Computed values

| Crystal | Symmetry | Case | Theory | Highest spin magnetic moment among all atomic sites [Bohr magnetons] |
|---|---|---|---|---|
| vanadium monoxide | I4/mmm | at 2 GPa | PBE+U | 2.503 |